{"compound": "otherwise H-covered Si(001)-2×1", "system": "reaction I* + H* → HI(g) (recombinative desorption) at the two atoms of one dimer (Si-I and Ge-H), 2.36 nm² cell", "method": "RPBE//r²SCAN+rVV10", "remark": "not checked against measurements", "E_rxn to fully separated products [eV]": 2.08, "pre-desorption reaction energy (to adsorbed products) [eV]": 2.02, "desorption energy of the gaseous product [eV]": 0.05}
{"compound": "adsorbate-free TiN(100)", "system": "ordered monolayer of the alcohol C18H38O (R-OH → RO* + ½ H2, R = octadecyl)", "method": "BEEF-vdW on rev-vdW-DF2 geometries", "remark": "this kind of calculation missed its lab check", "surface coverage that minimizes the energy per molecule (out of 3.2, 3.74 and 4.48) [molecules/nm²]": 4.48}
{"compound": "H_i close to the Ge(001)–SiO2 boundary", "system": "amorphous SiO2 layer, 0.4 Å away from interface 2, bonded to 1 oxygen atom(s) when the charge is +1 and 1 when it is -1", "method": "TASK", "remark": "one site in one model; includes a wider rearrangement of the stack; its rebonding leaves an atom further out short of a bond; the H stays a proton, with its electrons on the stack's own atoms; its depth differs with its charge; the same calculation in HSE06 missed its lab check", "Hubbard U of the defect level, U_eff, with q = 0 as the middle charge state [eV]": -0.81}
{"compound": "2H-MoSe2", "system": "Pd replacing Mo", "method": "r²SCAN+rVV10 with HSE06 band edges", "remark": "less sure for a partly filled d or f shell; a charge may not be stable", "charge-state transition level (-/2-) referenced to the VBM [eV]": 1.26, "charge-state transition level (-/2-) under the CBM [eV]": 0.13}
{"compound": "tetragonal Al3 Nb1", "space_group": "I4/mmm", "system": "Mo in solid solution, element-rich limits at μi = μi(pure element) or where a vacancy formation energy reaches zero, other compounds neglected", "method": "r2SCAN", "remark": "this method missed its lab check; this route is in doubt", "equilibrium activation energy for diffusion by the Al vacancy mechanism, relative to its most stable site (Nb-rich limit) [eV]": 3.56, "Al-rich equilibrium activation enthalpy of diffusion via V_Al, with its most stable site as the zero of energy [eV]": 6.77}
{"compound": "bare Ru(0001)", "system": "C atom (bonded to H and 2 C, and to Ru of the surface; one of 3 alike) of intact adsorbed aniline, coverage 0.99 per nm²", "method": "PBEsol ΔSCF on r²SCAN+rVV10 geometries", "remark": "not checked against measurements", "core-level C 1s binding-energy shift (relative to C bonded to H and 2 C in gaseous aniline, a mean over 3 such atoms, after adding the adsorbate-free surface's work function) [eV]": -0.09}
{"compound": "cubic Al1 P1", "space_group": "F-43m", "system": "sheared along [11-2] on (111), cell otherwise free to relax", "method": "r2SCAN", "E_strain at shear strain γ = 1.4% [meV/atom]": 0.5, "E_strain at shear strain γ = 3.5% [meV/atom]": 3.2, "E_strain at shear strain γ = 7% [meV/atom]": 12.2, "E_strain at shear strain γ = 10.5% [meV/atom]": 26.5, "E_strain at shear strain γ = 14% [meV/atom]": 45.3, "E_strain at shear strain γ = 17.5% [meV/atom]": 68.0}
{"compound": "C on Ga's site with added H near the interface of Si3N4 on the polar faces of GaN", "system": "in the GaN, 5.7 Å away from interface 1 with Si3N4, gallium face (0001)", "method": "r2SCAN", "remark": "one site in one model; the passivant doesn't stay bonded at the defect; the same calculation in HSE06 missed its lab check", "+2/0 CTL relative to the GaN VBM [eV]": 1.69}
{"compound": "Ge", "system": "substitutional Cu, at the measured lattice, charge -1, spin 1, about C3v symmetry, nucleus: Ge with 4 Ge at 2.45 to 2.46 Å, 8.0 Å from the atom with the most spin, mean of 6 alike", "method": "PBEsol on HSE06 geometries", "remark": "the ground state is unsure; probably depends on the cell's size; sensitive to the k-mesh; the isotropic part lacks core polarization", "⁷³Ge Fermi contact hyperfine interaction [MHz]": -0.66, "b(⁷³Ge) (hyperfine tensor with A∥ = a + 2b) [MHz]": -0.52}
{"compound": "Sc(acac)3 adsorbed on Al/Sc-terminated Al3Sc(111) precovered with 6.9 H per nm²", "system": "2.03 nm² cell, acac: acetylacetonate", "method": "RPBE//rev-vdW-DF2", "remark": "the same calculation in rev-vdW-DF2 missed its lab check on clean surfaces; the search may have missed a lower arrangement of the layer", "energy of adsorption (negative = exothermic) [eV]": 1.48, "coverage-induced change in adsorption energy from the clean surface (positive if weaker) [eV]": 0.77}
{"compound": "amorphous InZnO_x (In/Zn = 1/3)", "system": "In atom (bonded to 6 O at 2.03 to 2.30 Å), sample 7, generated by quenching, no defect introduced", "method": "HSE06 on r²SCAN geometries", "remark": "such values missed their lab check, which had only other elements; a learned potential made the glass", "quadrupole coupling constant C_Q of ¹¹⁵In [MHz]": 214}
{"compound": "c-BN", "system": "Cu replacing B, charge state -1, 1 unpaired electron, free-carrier scattering neglected, defect concentration 1 × 10²⁰ cm⁻³", "method": "HSE06 (partly with r²SCAN force constants) + T-matrix and Boltzmann transport", "remark": "the same calculation in r2SCAN missed its lab check on dopants that give free carriers; the defect's scattering is probably a little low; leaves out scattering by the defect's spin or reorientation; rough, as its electronic state depends on the k-points; the force constants are rough", "LTC at 300 K with the defect modelled solely by changes in interatomic force constants [W/(m K)]": 347}
{"compound": "bare NiSi(010), in the setting Pnma, whose b is the shortest axis", "system": "C atom (bonded to H, 2 C and Co; one of 5 alike) of intact adsorbed CoCp2, coverage 0.89 per nm²", "method": "PBEsol ΔSCF on r²SCAN+rVV10 geometries", "remark": "not checked against measurements; the thin slab distorts; the surface is metastable, as it has a lower form; partly dissociated, with a bond stretched by over 18%; a bond of the surface opens", "EB(C 1s) + Φ(adsorbate-free surface) − EB(C 1s of C bonded to 4 H in gas-phase CH4) [eV]": -1.43}
{"compound": "[Sb(C2O4)(OH)4]⁻ anion in water", "system": "octahedral, singlet, ligand bound by 2 carboxyl O; ligand, in any protonation state: oxalate", "method": "ωB97M-V/SMD//B3LYP-D4 with no outer waters", "Sb partial atomic charge (IAO) [e]": 2.42, "intrinsic-atomic-orbital partial charge of the oxalate ligand [e]": -1.36, "IAO charge per coordinated OH group (avg.) [e]": -0.51, "partial charge on the most positive H atom from intrinsic atomic orbital analysis [e]": 0.408}
{"compound": "amorphous In-Ga-Zn-O (In:Ga:Zn = 3:2:1)", "system": "O atom (neighbours Ga at 1.88 Å (which has 4 O), In at 2.13 Å (6 O), In at 2.26 Å (6 O)), sample 5, generated by quenching, no defect introduced", "method": "r2SCAN", "remark": "not checked against measurements; a learned potential made the glass", "initial-state contribution to the O 1s binding energy shift from the average over O atoms in the defect-free film [eV]": -0.04}
{"compound": "amorphous InGaO_x (In/Ga = 3/1)", "system": "In atom (bonded to 5 O; to 6 O without the defect; 2.33 Å from the defect) at an O vacancy (charge +2; the missing O was bonded to 3 In and 1 Ga; nearest metals In at 2.2 Å, Ga at 2.2 Å, In at 2.3 Å, In at 2.5 Å and In at 3.3 Å)", "method": "r2SCAN", "remark": "not checked against measurements; a learned potential made the glass; the structure isn't a minimum in HSE06; without the cell's charged background, about 0.2 eV higher per unit of positive charge; with the core hole its sign may differ", "initial-state contribution to the In 1s binding energy shift from the average over In atoms in the defect-free film [eV]": 0.42, "initial-state chemical shift of the In 1s XPS binding energy from the same atom's defect-free value [eV]": 0.46}